Q: What does r2SCAN give for the oxygen vacancy with an added hydrogen atom near the interface of Al₂SiO₅ deposited on GaN(0001) (0.8 Å from the Ga-face GaN (0001) interface (interface 1) into the amorphous Al₂SiO₅) (remark: one site in one model; a lower structure may be missing; the passivant doesn't stay bonded at the defect; not checked against measurements)?
A: The EB for H relative to H_i 2.8 Å into a-Al₂SiO₅ (EF at GaN VBM, EB > 0 bound) is -0.66 eV and the hydrogen binding energy relative to the interstitial 2.8 Å inside amorphous Al₂SiO₅, with the Fermi level at the middle of the GaN band gap (positive if bound) is -0.66 eV.